Simulation summary

TaGe2/Si(001) / r2SCAN meta-GGA / areal energy density of the interface: 1.14 J/m2
Cu2Sb/InGaAs2(001) / r2SCAN meta-GGA / areal energy density of the interface: 0.59 J/m2
LaOs2/GaN(0001) / r2SCAN meta-GGA / areal energy density of the interface: 0.45 J/m2
NiSb on c-BN(110) / r2SCAN meta-GGA / areal energy density of the interface: 3.61 J/m2
VNi3/AlGaAs2(001) / r2SCAN meta-GGA / areal energy density of the interface: 1.05 J/m2
HfAl3/AlN(000-1) / r2SCAN meta-GGA / areal energy density of the interface: 1.75 J/m2
PdGe/AlAs(001) / r2SCAN meta-GGA / areal energy density of the interface: 0.85 J/m2
NbCr2/AlGaN2(0001) / r2SCAN meta-GGA / areal energy density of the interface: 0.93 J/m2
MgIn on Ge(001) / r2SCAN meta-GGA / areal energy density of the interface: 0.57 J/m2
RhGa/AlSb(001) / r2SCAN meta-GGA / areal energy density of the interface: 0.36 J/m2
In/SiGe(110) / r2SCAN meta-GGA / areal energy density of the interface: 0.48 J/m2
TiAl3 on AlGaAs2(001) / r2SCAN meta-GGA / areal energy density of the interface: 0.92 J/m2
Pd2As on β-Ga2O3(100) / r2SCAN meta-GGA / areal energy density of the interface: 1.49 J/m2
Ti2Pd3/SiGe(110) / r2SCAN meta-GGA / areal energy density of the interface: 0.08 J/m2
AuCu/4H-SiC(0001) / r2SCAN meta-GGA / areal energy density of the interface: 1.68 J/m2
Ba/AlN(0001) / r2SCAN meta-GGA / areal energy density of the interface: 1.50 J/m2
Pd/BeTe(001) / r2SCAN meta-GGA / areal energy density of the interface: -0.50 J/m2
TiGe2/Ge(111) / r2SCAN meta-GGA / areal energy density of the interface: 1.08 J/m2
NbO/CdZnTe2(001) / r2SCAN meta-GGA / areal energy density of the interface: -0.34 J/m2
Mo2B on α-Ga2O3(0001) / r2SCAN meta-GGA / areal energy density of the interface: 2.17 J/m2
RhTe/diamond(111) / r2SCAN meta-GGA / areal energy density of the interface: 3.36 J/m2
NiSi/Si(110), with Hf segregated at the interface / r2SCAN meta-GGA / areal energy density of the interface: 0.92 J/m2
Cr3Ge/6H-SiC(0001) / r2SCAN meta-GGA / areal energy density of the interface: 2.44 J/m2
Tl/Cd2SeTe(110) / r2SCAN meta-GGA / areal energy density of the interface: 0.23 J/m2